Simulation summary

r²SCAN gives a neutral native germanium interstitial (Ge_i) in GeSi11 (space group P3m1) (36-atom cell, Si-rich) (remark: doubtful: it includes the strain energy of another functional's geometry) a formation energy of 3.31 eV.
PET-MAD-S 1.6 (machine-learned potential) gives the (100) surface of WOS (space group Cmmm) (6.9 Å film) a surface energy of 0.55 J/m².